Simulation summary

[DFT (PBEsol)] Rb3NiH6 (Fm-3m): Poisson's ratio (Hill) = 0.276, longitudinal sound speed in the polycrystalline material = 3.217 km/s, S-wave velocity of the polycrystalline material = 1.790 km/s, Debye temperature from elastic wave velocities = 237.2 K
[DFT (PBEsol)] Cs2RbAsF6 (Fm-3m): Poisson's ratio (Hill) = 0.345, longitudinal sound speed in the polycrystalline material = 3.382 km/s, S-wave velocity of the polycrystalline material = 1.644 km/s, Debye temperature from elastic wave velocities = 200.3 K